DFT results

ScHf2N (Cmmm)
functional: DFT (r2SCAN)
total magnetic moment per atom: 0.00 μB per atom

LiCuF2 (R-3m)
functional: the relaxation of a second structure type (r2SCAN)
calculated Kohn–Sham gap of the chalcopyrite polymorph: 0.10 eV

Ti3AlC2(0001) slab (P6_3/mmc)
functional: DFT (r2SCAN)
surface formation energy: 2.12 J m⁻²

NbNiAs2 (Pnma)
functional: DFT (r2SCAN)
ρ: 8.11 g cm⁻³
decomposition energy (negative if stable): 0 meV atom⁻¹
cohesive energy (E_coh): 4.75 eV atom⁻¹
total DOS at the Fermi energy: 0.38 per eV per atom

Hf2ZnC (P6_3/mmc)
functional: DFT (r2SCAN)
formation energy: -0.61 eV atom⁻¹

WSi (P2_13)
functional: DFT (r2SCAN)
bulk modulus K: 249 GPa

CuS2 (Pnnm)
functional: r2SCAN+rVV10
total magnetic moment per atom: 0.00 μB per atom

Zr2NiP(10-1) slab (P2_1/m), spin polarization neglected
functional: DFT (r2SCAN)
E_vac − EF: 3.05 eV

TiNb2C2 (C2/m)
functional: DFT (r2SCAN)
total magnetic moment per atom: 0.00 μB per atom

Hf3SiC (Cmcm)
functional: DFT (r2SCAN)
ρ: 11.65 g cm⁻³
decomposition energy (negative if stable): 40 meV atom⁻¹
cohesive energy (E_coh): 7.14 eV atom⁻¹
total DOS at the Fermi energy: 0.47 per eV per atom

InTeS (P2_1/c)
functional: r2SCAN+rVV10
volume per atom: 27.6 Å³/atom

Pr3CoO6 (Cmc21)
functional: r2SCAN+U
remark: 4f moments left out
maximum magnetic moment on an individual atom: 2.79 μB
μ_0M_s: 0.30 T
energy by which FM order is favored over the best competing order: 1 meV per magnetic atom

K3VO4 (Pnma), spin polarization neglected
functional: r2SCAN+U
calculated minimum vertical gap between the valence and conduction bands: 4.45 eV

Ag2GeO3 (P2_12_12_1)
functional: r2SCAN+rVV10
shear modulus: 17 GPa
E-modulus: 48 GPa

NaSbF6 (Fm-3m)
functional: hybrid DFT (HSE06)
bulk modulus K at the HSE06 level: 21.8 GPa
shear modulus (HSE06): 9 GPa
HSE06 Young's modulus: 25 GPa

Ta4Mn3Os(010) slab (Pmmm), spin polarization neglected
functional: DFT (r2SCAN)
surface formation energy: 3.04 J m⁻²